Relaxed structures from a DFT study of these cases:
- an O vacancy with 2 N in place of 2 O beside it near the interface of amorphous SiO2 on amorphous InGaZnO4 (model 2)
- an O vacancy near the interface of amorphous SiO2 on amorphous InGaZnO4 (model 2)

They can include metastable forms and reference structures, such as a clean host or a free molecule. Learned potentials proposed many of the starting structures, and made any amorphous part.

A periodic cell (Ga20In20N2O147Si35Zn20, charge +5, net moment 1 μB), relaxed in r2SCAN:
244
Lattice="11 0 0 0 11 0 0 0 26.7144" pbc="T T T"
O 3.315 8.998 0.042
In 8.257 6.095 0.13
In 10.755 8.711 0.221
O 6.125 9.805 0.221
O 1.063 1.776 0.272
O 5.917 1.918 0.323
N 8.905 10.953 0.312
Zn 10.527 3.014 0.377
O 7.466 4.114 0.696
O 6.468 7.336 0.917
Ga 2.535 10.512 0.851
Zn 0.322 5.812 1.26
Zn 2.81 7.615 1.396
N 9.28 7.653 1.393
O 0.943 9.867 1.402
O 9.412 2.359 1.746
O 3.904 6.078 1.698
Zn 4.845 1.882 1.865
Zn 1.959 2.343 1.965
O 1.092 4.181 2.039
In 7.607 9.151 1.976
O 3.679 0.279 2.078
In 5.678 6.392 2.639
O 1.334 6.848 2.649
In 7.915 3.458 2.767
O 3.574 3.057 2.852
O 9.498 5.106 2.884
Zn 10.006 1.045 3.016
In 2.769 5.122 3.144
Ga 9.245 6.905 3.194
O 3.124 8.716 3.175
O 6.12 10.035 3.283
O 0.776 1.72 3.424
O 6.367 1.923 3.352
Ga 4.26 10.107 3.443
O 7.436 7.555 3.518
O 8.701 10.68 3.504
O 6.475 4.736 3.579
In 10.923 3.74 3.762
Ga 1.355 8.294 3.837
Ga 7.044 0.408 4.171
Zn 4.617 2.265 4.363
O 9.251 2.595 4.446
O 4.35 6.106 4.449
O 10.374 7.698 4.451
O 3.848 0.441 4.732
Zn 1.832 0.73 4.669
O 0.83 9.938 4.748
Zn 9.796 9.605 4.784
O 1.515 4.627 5.019
Ga 5.728 4.963 5.292
Zn 6.813 8.296 5.261
O 1.903 7.574 5.508
O 4.927 8.898 5.5
Ga 3.749 7.458 5.633
O 4.496 3.553 5.783
O 6.54 0.64 5.998
O 8.349 9.332 6.105
Ga 2.623 3.637 6.224
O 9.545 5.227 6.156
In 0.279 6.389 6.209
O 6.506 6.545 6.168
O 2.073 1.869 6.254
O 7.138 4.013 6.324
In 9.131 3.104 6.437
In 4.574 10.711 6.574
Ga 1.044 9.685 6.67
O 10.834 0.057 7.001
Ga 7.895 5.667 7.014
O 3.96 6.558 7.205
Zn 6.219 2.607 7.31
O 2.752 9.773 7.289
Zn 7.885 0.079 7.376
O 10.998 8.333 7.478
Ga 0.761 1.513 7.569
O 10.84 3.095 7.585
Ga 9.152 8.669 7.653
O 8.082 1.968 7.969
O 2.703 4.059 8
Zn 5.633 6.951 8.11
O 8.713 6.968 8.074
O 0.975 6.034 8.257
O 4.593 0.524 8.501
Ga 2.875 5.898 8.512
O 6.89 5.512 8.828
O 8.378 9.856 8.828
Zn 3.386 2.43 8.865
O 5.526 8.682 8.891
O 5.465 2.986 9.004
Zn 0.173 4.398 9.013
O 1.713 1.401 9.129
In 3.613 9.584 9.214
Ga 0.65 7.753 9.358
O 2.555 7.647 9.627
Ga 8.596 2.508 9.736
O 9.284 4.276 9.789
Ga 8.679 6.07 9.765
Ga 5.666 4.575 9.928
O 4.197 5.727 9.853
O 10.014 1.39 10.041
O 0.453 9.494 10.113
Zn 9.756 10.465 10.165
O 10.312 6.947 10.306
In 5.306 1.294 10.486
In 6.894 8.849 10.477
Ga 0.704 1.886 10.581
O 3.715 2.612 10.821
O 0.99 3.761 10.854
O 7.373 2.014 11.047
O 3.489 10.51 11.044
O 7.846 7.016 11.107
Ga 3.704 6.997 11.26
O 6.039 10.568 11.371
O 8.651 9.644 11.601
Ga 2.772 3.834 11.72
O 6.046 4.64 11.703
In 1.578 10.045 11.786
O 5.338 7.833 11.865
O 0.911 1.031 12.146
Zn 10.841 4.611 12.246
O 3.032 5.585 12.298
In 9.669 7.862 12.263
O 2.756 8.212 12.374
In 7.525 0.247 12.64
Zn 7.071 3.296 12.665
In 6.74 6.297 12.811
O 10.868 6.312 12.935
In 4.376 9.604 12.874
Zn 1.493 7.106 13.414
O 0.353 9.004 13.354
O 6.156 1.855 13.511
O 2.561 3.349 13.464
O 8.215 4.672 13.477
O 10.434 3.373 13.706
O 9.041 0.756 13.82
O 8.191 7.513 13.804
O 2.464 10.482 13.825
In 1.013 1.962 14.005
O 5.721 10.493 14.174
In 3.451 4.993 14.378
O 5.301 6.135 14.405
Si 1.173 9.82 14.543
Si 9.241 4.059 14.622
Si 5.641 1.007 14.822
O 0.183 0.031 15.017
Si 9.527 10.992 15.138
O 2.232 6.48 15.214
O 8.899 9.524 15.224
O 4.171 1.445 15.341
Si 8.227 8.073 15.338
O 8.313 3.027 15.44
O 4.107 8.213 15.575
O 9.938 5.006 15.748
Si 5.342 7.157 15.713
O 1.694 2.399 15.83
O 6.678 8.014 15.815
O 1.517 8.897 15.804
O 6.644 1.165 16.086
O 3.925 3.917 16.219
Si 2.629 7.779 16.154
Si 3.208 2.352 16.271
O 9.076 7.292 16.442
O 9.221 0.786 16.497
Si 8.032 1.874 16.538
O 5.047 6.177 16.962
Si 9.5 5.867 17.064
Si 4.662 4.707 17.508
O 2.727 7.641 17.739
O 3.229 2.007 17.833
O 8.248 5.152 17.793
O 8.059 2.488 18.023
O 5.963 3.914 17.952
O 10.633 6.14 18.186
O 0.902 0.745 18.523
Si 7.49 3.918 18.5
O 3.626 4.772 18.724
Si 2.127 1.752 18.982
Si 2.72 7.884 19.348
O 9.972 9.812 19.32
O 1.42 3.063 19.604
Si 0.008 0.026 19.671
Si 10.924 6.537 19.742
O 1.237 7.476 19.83
O 3.189 9.373 19.773
O 3.034 1.028 20.117
O 7.58 4.044 20.104
O 3.779 6.941 20.11
Si 3.826 5.343 20.243
O 9.735 7.424 20.428
O 10.165 1.121 20.544
O 0.126 5.16 20.589
Si 9.355 8.981 20.607
O 1.08 10.426 20.748
Si 2.674 10.577 20.72
O 5.247 4.946 20.827
Si 1.241 4.024 20.888
O 7.747 9.13 20.905
O 2.658 4.753 21.18
Si 6.64 4.391 21.363
Si 9.614 0.495 21.932
O 9.894 9.855 21.927
O 7.995 0.595 21.986
Si 7.305 10.124 22.121
O 5.704 10.249 22.135
O 6.359 3.042 22.234
O 0.887 3.165 22.236
O 7.283 5.505 22.335
O 3.198 10.645 22.256
Si 4.552 10.837 23.067
O 10.312 1.224 23.192
Si 0.5 2.257 23.492
O 8.84 7.316 23.515
Si 5.685 2.776 23.648
Si 8.151 5.841 23.635
O 7.707 9.669 23.645
O 5.038 1.259 23.746
O 9.413 4.811 23.688
O 4.473 3.83 23.94
O 1.72 1.481 24.25
O 0.718 5.863 24.336
Si 8.691 8.647 24.406
O 2.487 8.003 24.465
O 4.326 10.034 24.491
O 0.061 3.229 24.766
Si 10.588 4.782 24.752
O 6.76 2.915 24.879
O 7.39 5.686 25.044
Si 1.853 6.661 25.147
O 10.054 9.166 25.085
Si 3.751 8.69 25.203
O 5.1 7.793 25.333
Si 3.904 4.338 25.368
O 3.145 5.737 25.353
O 7.771 8.216 25.719
Si 2.169 1.817 25.768
O 2.83 3.27 25.925
Zn 5.213 0.335 26.064
O 8.407 0.566 26.21
O 3.223 0.673 26.245
Si 6.266 8.307 26.309
Si 6.398 3.373 26.407
O 5.124 4.374 26.419
O 10.195 4.953 26.379
O 1.209 7.078 26.61

A periodic cell (Ga20In20N2O147Si35Zn20, charge +5, net moment 1 μB), relaxed in r2SCAN:
244
Lattice="11 0 0 0 11 0 0 0 26.7144" pbc="T T T"
In 8.275 6.068 0.133
O 3.332 9.018 0.053
O 1.058 1.791 0.237
Zn 10.38 2.854 0.202
In 10.734 8.716 0.227
O 5.933 1.897 0.328
O 6.204 9.782 0.275
O 7.49 4.069 0.678
O 6.475 7.284 0.908
Ga 2.523 10.528 0.858
Zn 0.383 5.766 1.198
Zn 2.807 7.625 1.405
N 9.254 7.687 1.411
O 0.902 9.931 1.371
O 3.885 6.08 1.712
O 9.514 2.455 1.843
Zn 4.838 1.89 1.865
Zn 1.937 2.375 1.927
In 7.576 9.1 2.03
O 3.726 0.248 2.056
O 1.139 4.208 2.063
In 5.665 6.365 2.64
O 1.304 6.868 2.625
O 3.567 3.046 2.839
In 7.9 3.448 2.785
O 9.457 5.106 2.885
Zn 10.021 1.003 2.998
In 2.755 5.13 3.176
Ga 9.248 6.897 3.199
O 3.095 8.727 3.17
O 6.363 1.909 3.35
O 6.118 10.014 3.319
O 0.789 1.69 3.395
O 7.417 7.516 3.538
Ga 4.254 10.096 3.451
O 8.693 10.659 3.469
O 6.439 4.706 3.582
In 10.88 3.692 3.679
Ga 1.337 8.282 3.845
Ga 7.045 0.404 4.177
Zn 4.601 2.262 4.357
O 9.235 2.564 4.468
O 4.336 6.103 4.458
O 10.364 7.685 4.464
O 3.838 0.435 4.73
Zn 1.824 0.723 4.668
Zn 9.786 9.593 4.784
O 0.812 9.929 4.756
O 1.474 4.609 5.02
Ga 5.707 4.95 5.303
Zn 6.794 8.282 5.276
O 1.893 7.55 5.503
O 4.908 8.892 5.503
Ga 3.737 7.451 5.649
O 4.464 3.548 5.775
O 6.537 0.635 6.002
O 8.338 9.327 6.097
Ga 2.591 3.626 6.221
O 9.521 5.226 6.188
In 0.274 6.356 6.201
O 6.482 6.533 6.178
O 2.055 1.853 6.258
O 7.118 4.003 6.324
In 9.13 3.107 6.442
In 4.56 10.708 6.574
Ga 1.025 9.68 6.679
O 10.814 0.048 7.016
Ga 7.87 5.658 7.029
O 3.949 6.549 7.215
Zn 6.22 2.593 7.316
O 2.738 9.76 7.287
Zn 7.887 0.083 7.379
O 10.985 8.319 7.476
Ga 0.747 1.503 7.578
O 10.832 3.089 7.6
Ga 9.141 8.664 7.649
O 8.081 1.969 7.975
O 2.688 4.048 7.998
Zn 5.62 6.933 8.129
O 8.668 6.978 8.088
O 0.966 6.026 8.258
O 4.582 0.509 8.5
Ga 2.862 5.883 8.516
O 6.88 5.488 8.837
O 8.373 9.855 8.824
Zn 3.376 2.424 8.864
O 5.517 8.67 8.895
O 5.451 2.968 9.002
Zn 0.166 4.393 9.021
O 1.707 1.39 9.133
In 3.604 9.572 9.212
Ga 0.642 7.746 9.352
O 2.548 7.637 9.628
Ga 8.592 2.504 9.743
O 9.281 4.273 9.811
Ga 8.671 6.065 9.769
Ga 5.652 4.553 9.935
O 4.189 5.716 9.855
O 10.008 1.385 10.05
O 0.454 9.49 10.107
Zn 9.755 10.459 10.158
O 10.303 6.945 10.302
In 5.289 1.278 10.49
In 6.891 8.844 10.475
Ga 0.699 1.881 10.585
O 3.71 2.614 10.82
O 0.985 3.756 10.857
O 7.362 2.009 11.047
O 3.49 10.508 11.041
O 7.839 7.013 11.108
Ga 3.7 6.991 11.26
O 6.037 10.56 11.374
O 8.65 9.641 11.596
Ga 2.763 3.829 11.724
O 6.035 4.632 11.71
In 1.577 10.043 11.782
O 5.333 7.825 11.865
O 0.914 1.028 12.15
Zn 10.819 4.606 12.236
O 3.023 5.581 12.301
In 9.666 7.86 12.26
O 2.752 8.209 12.37
In 7.526 0.245 12.634
Zn 7.067 3.29 12.667
In 6.737 6.292 12.808
O 10.862 6.308 12.929
In 4.375 9.597 12.876
O 0.349 9.002 13.346
Zn 1.491 7.094 13.404
O 6.157 1.848 13.512
O 2.569 3.34 13.468
O 8.219 4.668 13.469
O 10.438 3.371 13.708
O 9.041 0.76 13.814
O 8.187 7.511 13.801
O 2.464 10.475 13.822
In 1.016 1.961 14.01
O 5.723 10.486 14.175
In 3.453 4.985 14.378
O 5.301 6.129 14.403
Si 1.17 9.815 14.535
Si 9.243 4.059 14.619
Si 5.645 0.999 14.822
O 0.182 0.027 15.011
Si 9.527 10.994 15.131
O 2.23 6.473 15.208
O 8.891 9.529 15.215
O 4.175 1.436 15.342
Si 8.224 8.076 15.332
O 8.312 3.03 15.439
O 4.105 8.209 15.563
O 9.939 5.011 15.742
Si 5.342 7.155 15.706
O 1.7 2.389 15.837
O 6.676 8.014 15.812
O 1.512 8.889 15.795
O 6.648 1.162 16.086
Si 2.627 7.774 16.142
O 3.929 3.909 16.22
Si 3.215 2.342 16.274
O 9.078 7.299 16.435
O 9.226 0.789 16.491
Si 8.035 1.875 16.536
O 5.049 6.176 16.956
Si 9.501 5.873 17.056
Si 4.668 4.705 17.503
O 2.728 7.64 17.727
O 3.245 1.99 17.835
O 8.248 5.157 17.781
O 5.969 3.912 17.947
O 8.067 2.49 18.021
O 10.63 6.15 18.181
O 0.909 0.747 18.53
Si 7.497 3.922 18.493
O 3.636 4.778 18.72
Si 2.138 1.752 18.983
Si 2.72 7.895 19.333
O 9.971 9.821 19.326
O 1.437 3.079 19.577
Si 0.013 0.03 19.677
Si 10.927 6.549 19.735
O 1.237 7.49 19.819
O 3.185 9.388 19.75
O 3.029 1.036 20.138
O 7.591 4.057 20.096
O 3.781 6.958 20.098
Si 3.84 5.361 20.233
O 9.739 7.433 20.43
O 10.174 1.128 20.552
O 0.139 5.17 20.578
Si 9.359 8.989 20.615
Si 2.675 10.574 20.723
O 5.265 4.981 20.816
O 1.081 10.424 20.754
Si 1.26 4.037 20.863
O 7.753 9.144 20.916
O 2.673 4.766 21.168
Si 6.655 4.418 21.353
Si 9.627 0.502 21.942
O 9.902 9.862 21.936
O 8.01 0.605 22.013
Si 7.314 10.134 22.139
O 6.364 3.075 22.226
O 0.914 3.16 22.199
O 5.714 10.267 22.151
O 7.307 5.527 22.323
O 3.202 10.606 22.259
Si 4.55 10.859 23.066
O 10.339 1.237 23.196
Si 0.539 2.271 23.466
O 8.862 7.322 23.515
Si 5.661 2.804 23.625
Si 8.172 5.848 23.628
O 4.976 1.314 23.678
O 9.441 4.822 23.669
O 7.713 9.668 23.658
O 4.482 3.891 23.935
O 1.748 1.488 24.232
O 0.744 5.899 24.321
Si 8.71 8.652 24.411
O 2.521 8.032 24.465
O 4.359 10.076 24.517
O 0.118 3.266 24.727
Si 10.619 4.811 24.73
O 6.73 2.902 24.869
O 7.413 5.672 25.036
Si 1.873 6.694 25.143
O 10.078 9.172 25.075
Si 3.776 8.721 25.214
O 5.126 7.827 25.34
Si 3.914 4.364 25.374
O 3.157 5.766 25.383
O 7.802 8.193 25.722
N 9.04 1.43 25.762
Si 2.185 1.829 25.754
O 2.843 3.283 25.91
Zn 5.211 0.289 26.148
O 8.747 0.403 26.169
O 3.231 0.69 26.257
Si 6.307 8.288 26.323
Si 6.393 3.355 26.402
O 5.13 4.368 26.435
O 10.207 4.957 26.354
O 1.21 7.107 26.599

A periodic cell (Ga20In20N2O147Si35Zn20, charge +6), relaxed in r2SCAN:
244
Lattice="11 0 0 0 11 0 0 0 26.7144" pbc="T T T"
O 3.361 9.013 0.041
In 8.284 6.059 0.141
O 1.095 1.808 0.23
In 10.73 8.711 0.201
O 6.23 9.774 0.259
O 5.927 1.864 0.373
N 8.892 0.913 0.675
O 7.585 3.962 0.756
Ga 2.534 10.519 0.825
O 6.483 7.27 0.907
Zn 0.414 5.772 1.154
O 0.929 9.886 1.347
Zn 2.777 7.643 1.386
N 9.262 7.667 1.411
O 9.41 1.839 1.485
O 3.853 6.092 1.692
Zn 4.748 1.891 1.841
Zn 1.851 2.404 1.961
In 7.579 9.155 2.004
O 3.621 0.285 2.099
O 1.036 4.224 2.124
O 1.278 6.871 2.631
In 5.596 6.484 2.66
O 3.504 3.065 2.842
In 7.754 3.54 2.912
O 9.357 5.056 2.891
In 2.741 5.152 3.17
Ga 9.201 6.891 3.191
O 3.092 8.717 3.17
Zn 10.006 0.993 3.3
O 6.073 10.054 3.273
O 6.326 1.947 3.374
O 0.698 1.813 3.476
O 7.389 7.567 3.53
Ga 4.213 10.116 3.455
O 6.303 4.791 3.6
O 8.644 10.668 3.563
Ga 1.316 8.309 3.817
In 10.883 3.881 3.871
Ga 6.973 0.409 4.191
O 9.175 2.61 4.332
Zn 4.543 2.299 4.362
O 4.261 6.178 4.459
O 10.316 7.66 4.469
O 3.812 0.461 4.735
Zn 1.801 0.76 4.669
O 0.766 9.959 4.681
Zn 9.738 9.547 4.83
O 1.488 4.69 5.068
Ga 5.607 5.015 5.331
Zn 6.76 8.29 5.293
O 1.829 7.656 5.533
O 4.884 8.925 5.496
Ga 3.675 7.514 5.667
O 4.417 3.593 5.779
O 6.503 0.643 6.014
O 9.524 5.164 6.024
O 8.294 9.303 6.14
In 0.212 6.414 6.25
O 6.467 6.532 6.177
O 2.06 1.883 6.255
Ga 2.566 3.661 6.272
O 7.103 3.98 6.27
In 9.089 3.063 6.415
Ga 1.029 9.66 6.625
In 4.529 10.734 6.587
O 10.826 0.059 6.921
Ga 7.868 5.622 6.97
O 3.92 6.537 7.185
Zn 6.211 2.591 7.317
O 2.725 9.772 7.285
Zn 7.838 0.039 7.402
O 10.826 3.086 7.512
O 10.968 8.35 7.478
Ga 0.739 1.492 7.562
Ga 9.115 8.624 7.678
O 8.07 1.938 7.949
O 8.798 6.867 7.992
O 2.654 4.062 8.052
Zn 5.579 6.925 8.153
O 0.939 6.033 8.253
O 4.568 0.527 8.512
Ga 2.847 5.912 8.529
O 6.894 5.499 8.789
O 8.353 9.814 8.845
Zn 3.374 2.411 8.874
O 5.501 8.679 8.886
O 5.444 2.987 8.992
Zn 0.184 4.36 8.993
O 1.69 1.394 9.116
In 3.591 9.584 9.224
Ga 0.632 7.766 9.364
O 2.532 7.633 9.617
Ga 8.59 2.491 9.728
O 9.281 4.254 9.726
Ga 8.676 6.046 9.738
O 4.243 5.776 9.815
Ga 5.674 4.57 9.918
O 10.009 1.367 9.999
O 0.451 9.506 10.11
Zn 9.735 10.447 10.19
O 10.266 6.984 10.28
In 5.304 1.292 10.509
In 6.864 8.828 10.495
Ga 0.688 1.862 10.584
O 3.705 2.594 10.822
O 0.976 3.739 10.844
O 7.367 2.005 11.029
O 7.821 6.984 11.076
O 3.476 10.498 11.056
Ga 3.715 6.985 11.272
O 6.03 10.56 11.371
O 8.633 9.621 11.611
Ga 2.756 3.808 11.723
O 6.055 4.617 11.688
In 1.567 10.033 11.799
O 5.339 7.827 11.878
O 0.891 1.018 12.152
Zn 10.864 4.576 12.278
O 3.058 5.554 12.277
In 9.658 7.84 12.257
O 2.75 8.192 12.371
In 7.504 0.206 12.669
Zn 7.082 3.274 12.661
In 6.741 6.269 12.809
O 10.886 6.302 12.888
In 4.359 9.587 12.901
Zn 1.484 7.106 13.432
O 0.346 8.984 13.36
O 6.149 1.843 13.498
O 2.519 3.349 13.466
O 8.215 4.653 13.472
O 10.427 3.35 13.719
O 9.033 0.756 13.815
O 8.193 7.486 13.793
O 2.451 10.465 13.831
In 1.001 1.94 14.025
O 5.728 10.487 14.171
In 3.441 4.977 14.38
O 5.291 6.119 14.389
Si 9.236 4.049 14.63
Si 1.159 9.804 14.552
Si 5.638 1.004 14.819
O 0.17 0.017 15.018
Si 9.512 10.984 15.133
O 2.226 6.469 15.216
O 8.879 9.517 15.192
O 4.161 1.434 15.319
Si 8.22 8.06 15.325
O 8.309 3.024 15.454
O 4.099 8.204 15.547
O 9.939 5.013 15.734
Si 5.335 7.146 15.692
O 1.697 2.384 15.843
O 6.669 8.004 15.788
O 1.507 8.881 15.81
O 6.632 1.17 16.086
O 3.932 3.9 16.216
Si 2.63 7.771 16.155
Si 3.214 2.334 16.272
O 9.07 7.293 16.436
O 9.205 0.769 16.496
Si 8.025 1.867 16.548
O 5.038 6.171 16.943
Si 9.512 5.871 17.057
Si 4.675 4.698 17.498
O 2.749 7.647 17.738
O 3.261 1.971 17.828
O 8.278 5.144 17.801
O 5.986 3.922 17.941
O 8.063 2.477 18.034
O 10.655 6.162 18.165
O 0.93 0.721 18.531
Si 7.507 3.917 18.503
O 3.648 4.76 18.721
Si 2.156 1.731 18.978
Si 2.747 7.88 19.35
O 9.998 9.798 19.332
O 1.45 3.058 19.568
Si 0.036 0.01 19.682
Si 10.944 6.537 19.727
O 1.264 7.464 19.833
O 3.213 9.367 19.789
O 3.052 1.023 20.134
O 7.592 4.049 20.108
O 3.816 6.935 20.097
Si 3.849 5.338 20.236
O 9.754 7.412 20.428
O 10.193 1.102 20.559
O 0.135 5.147 20.556
Si 9.376 8.968 20.615
Si 2.697 10.569 20.735
Si 1.264 4.025 20.844
O 5.252 4.917 20.85
O 1.104 10.415 20.768
O 7.769 9.136 20.913
O 2.666 4.764 21.163
Si 6.662 4.398 21.371
O 9.919 9.826 21.946
Si 9.662 0.469 21.952
O 8.047 0.59 22.037
Si 7.331 10.128 22.132
O 5.732 10.288 22.124
O 0.923 3.156 22.192
O 6.427 3.059 22.275
O 7.292 5.531 22.336
O 3.22 10.641 22.277
Si 4.583 10.861 23.065
O 10.405 1.184 23.199
Si 0.577 2.242 23.442
O 8.873 7.317 23.523
O 9.476 4.839 23.61
Si 8.188 5.844 23.619
O 5.049 1.286 23.748
Si 5.742 2.781 23.678
O 7.687 9.643 23.66
O 4.565 3.867 24.001
O 1.812 1.537 24.241
O 0.812 5.867 24.297
Si 8.712 8.655 24.406
O 2.559 8.008 24.455
O 4.394 10.057 24.508
O 0.102 3.252 24.695
Si 10.646 4.823 24.671
O 6.808 2.854 24.931
O 7.466 5.616 25.048
Si 1.927 6.669 25.134
O 10.074 9.187 25.071
Si 3.809 8.706 25.203
O 5.153 7.807 25.334
Si 3.998 4.364 25.43
O 3.215 5.753 25.413
O 7.824 8.162 25.726
Si 2.256 1.843 25.764
O 2.918 3.288 25.978
Zn 5.277 0.295 26.064
O 9.075 1.18 26.23
O 3.277 0.684 26.256
O 10.236 4.932 26.313
Si 6.328 8.274 26.318
Si 6.452 3.3 26.457
O 5.224 4.364 26.491
Zn 10.465 2.861 26.633
O 1.229 7.09 26.577

A periodic cell (Ga20In20N2O147Si35Zn20, charge +4, net moment 2 μB), relaxed in r2SCAN:
244
Lattice="11 0 0 0 11 0 0 0 26.7144" pbc="T T T"
In 8.324 5.91 0.018
O 3.315 8.974 0.124
O 0.88 1.888 0.237
Zn 10.333 3.075 0.31
In 10.642 8.7 0.284
O 5.925 1.794 0.391
O 6.164 9.578 0.526
O 7.553 3.909 0.628
O 6.566 6.981 0.8
N 9.081 10.58 0.759
Zn 2.807 7.449 1.249
Zn 0.266 5.937 1.307
N 9.633 7.075 1.323
Ga 2.58 10.328 1.279
O 0.749 10.029 1.552
O 3.896 6.001 1.726
Zn 1.926 2.552 1.809
Zn 4.843 2.07 1.911
O 4.129 0.203 1.99
O 9.571 2.457 1.953
O 1.018 4.316 2.086
Zn 10.402 0.587 2.25
In 7.577 9.56 2.175
In 5.682 6.441 2.583
O 1.458 6.97 2.681
O 3.502 3.103 2.845
In 7.822 3.471 2.792
O 3.01 9.143 2.978
In 2.689 5.194 3.236
Ga 9.22 6.83 3.171
O 0.83 1.631 3.255
O 6.35 2.014 3.391
O 9.289 4.971 3.376
O 7.467 7.722 3.36
O 8.875 10.783 3.49
In 10.732 3.438 3.569
O 6.383 4.8 3.568
Ga 4.443 10.211 3.587
O 6.32 10.252 3.709
Ga 1.401 8.428 3.806
Ga 7.437 0.82 4.367
Zn 4.619 2.359 4.385
O 4.319 6.254 4.431
O 10.339 7.699 4.423
O 8.86 2.329 4.634
Zn 1.81 0.793 4.652
O 3.821 0.572 4.753
Zn 9.809 9.642 4.763
O 0.822 9.998 4.78
O 1.421 4.674 5.041
Zn 6.802 8.514 5.149
Ga 5.672 5.092 5.283
O 4.811 9.032 5.4
O 1.912 7.669 5.479
O 4.397 3.694 5.736
Ga 3.739 7.537 5.677
O 6.542 0.881 6.141
In 0.276 6.411 6.09
O 6.49 6.729 6.098
O 8.335 9.475 6.085
O 1.981 1.946 6.228
Ga 2.548 3.712 6.22
O 7.047 4.173 6.338
O 9.515 5.324 6.398
In 9.076 3.243 6.46
In 4.566 10.837 6.584
Ga 1.032 9.735 6.684
Ga 7.827 5.824 7.009
O 10.812 0.082 7.068
O 3.988 6.603 7.21
Zn 6.231 2.678 7.297
O 2.753 9.824 7.283
O 10.957 8.376 7.446
Zn 7.894 0.251 7.464
Ga 0.715 1.566 7.574
O 10.78 3.138 7.638
Ga 9.127 8.798 7.623
O 2.653 4.117 8.008
O 8.094 2.15 8.058
Zn 5.653 7.01 8.132
O 8.499 7.181 8.13
O 0.972 6.108 8.2
O 4.562 0.556 8.531
Ga 2.862 5.962 8.499
O 8.377 9.981 8.836
Zn 3.368 2.501 8.867
O 6.904 5.522 8.852
O 5.517 8.739 8.892
O 5.422 3.03 8.978
Zn 0.229 4.462 8.984
O 1.715 1.441 9.108
In 3.597 9.631 9.211
Ga 0.633 7.813 9.292
O 2.542 7.691 9.597
Ga 8.659 6.157 9.749
Ga 8.626 2.607 9.81
O 4.2 5.785 9.834
Ga 5.642 4.6 9.928
O 9.352 4.376 10.049
O 10.013 1.45 10.1
O 0.476 9.557 10.074
O 10.28 7.047 10.242
Zn 9.779 10.519 10.162
In 6.913 8.912 10.447
In 5.285 1.339 10.485
Ga 0.728 1.915 10.575
O 3.711 2.675 10.822
O 0.994 3.79 10.82
O 7.359 2.078 11.065
O 7.832 7.076 11.114
O 3.489 10.539 11.054
Ga 3.701 7.025 11.247
O 6.047 10.617 11.347
O 8.663 9.687 11.589
Ga 2.717 3.868 11.722
O 6.011 4.685 11.705
In 1.574 10.053 11.779
O 5.327 7.871 11.86
Zn 10.531 4.626 12.004
O 0.944 1.053 12.139
O 3.02 5.613 12.294
In 9.661 7.898 12.255
O 2.731 8.217 12.345
In 7.533 0.295 12.61
Zn 7.022 3.338 12.673
In 6.723 6.347 12.795
O 10.822 6.283 12.826
In 4.367 9.619 12.863
Zn 1.468 7.028 13.324
O 0.344 8.996 13.338
O 8.202 4.712 13.441
O 6.147 1.867 13.501
O 2.58 3.348 13.462
O 10.406 3.418 13.616
O 9.063 0.755 13.793
O 8.182 7.54 13.805
O 2.475 10.449 13.815
In 0.97 2.023 13.975
O 5.736 10.493 14.154
In 3.461 4.987 14.367
O 5.303 6.136 14.4
Si 1.175 9.803 14.526
Si 9.24 4.086 14.571
Si 5.643 1.002 14.803
O 0.193 0.022 14.992
Si 9.541 10.993 15.115
O 2.216 6.469 15.163
O 8.883 9.541 15.236
O 4.163 1.415 15.306
Si 8.224 8.082 15.343
O 8.311 3.037 15.376
O 4.099 8.191 15.59
O 9.933 5.008 15.719
Si 5.34 7.142 15.719
O 1.676 2.377 15.809
O 6.679 7.996 15.837
O 1.507 8.882 15.792
O 6.651 1.177 16.061
Si 2.606 7.749 16.128
Si 3.192 2.306 16.242
O 3.913 3.873 16.201
O 9.1 7.301 16.428
O 9.24 0.812 16.459
Si 8.046 1.893 16.49
O 5.04 6.138 16.948
Si 9.488 5.86 17.043
Si 4.659 4.662 17.481
O 8.201 5.167 17.733
O 2.679 7.567 17.711
O 3.228 1.885 17.784
O 5.962 3.867 17.915
O 8.094 2.506 17.972
O 10.603 6.081 18.191
O 0.898 0.626 18.515
Si 7.489 3.916 18.461
O 3.624 4.712 18.692
Si 2.13 1.639 18.943
Si 2.696 7.813 19.321
O 9.97 9.693 19.339
O 1.446 2.995 19.489
O 3.156 9.306 19.729
Si 0 10.921 19.674
Si 10.916 6.441 19.755
O 1.228 7.381 19.831
O 3.025 0.943 20.106
O 7.592 4.033 20.059
O 3.775 6.884 20.068
Si 3.833 5.287 20.209
O 10.139 1.027 20.512
O 9.739 7.324 20.468
O 0.141 5.039 20.561
Si 9.351 8.885 20.648
Si 2.672 10.491 20.724
Si 1.278 3.905 20.813
O 5.261 4.912 20.78
O 1.077 10.354 20.762
O 7.748 9.031 20.97
O 2.669 4.673 21.128
Si 6.669 4.403 21.329
Si 9.604 0.424 21.922
O 9.905 9.787 21.934
O 7.984 0.513 21.981
O 1.017 2.933 22.094
O 6.417 3.094 22.248
O 7.327 5.566 22.223
Si 7.314 10.037 22.192
O 3.215 10.497 22.247
O 5.713 10.107 22.265
Si 4.533 10.791 23.105
O 10.335 1.165 23.151
Si 0.585 2.137 23.415
O 4.911 1.305 23.504
O 9.486 4.81 23.508
Si 8.204 5.823 23.539
O 8.867 7.306 23.499
Si 5.653 2.743 23.603
O 7.782 9.645 23.707
O 4.482 3.834 23.953
O 1.713 1.324 24.286
O 0.76 5.896 24.285
Si 8.767 8.609 24.441
O 2.618 7.933 24.5
O 0.216 3.241 24.555
Si 10.656 4.746 24.584
O 4.288 10.115 24.606
O 6.711 2.754 24.86
O 7.432 5.595 24.929
O 10.181 9.038 25.057
Si 1.895 6.626 25.16
Si 3.793 8.719 25.278
Si 3.91 4.222 25.415
O 5.171 7.866 25.401
O 3.104 5.602 25.462
Si 2.074 1.683 25.828
O 7.873 8.183 25.785
O 2.913 3.063 25.957
O 10.186 4.816 26.178
Si 6.41 3.197 26.391
Si 6.382 8.167 26.415
O 8.676 0.238 26.536
O 2.975 0.519 26.505
O 5.154 4.233 26.453
O 1.248 7.096 26.601
Zn 4.992 0.117 26.655
